{"compound": "Ba₃IrN₃", "space_group": "#176", "method": "r2SCAN", "largest local spin moment inside an integration sphere [Bohr magnetons]": 0.18}
{"compound": "B2 TmZn", "method": "r2SCAN", "ε2 at 3 eV excluding the intraband (Drude) term": 14, "ε2 at 5 eV excluding the intraband (Drude) term": 5.1}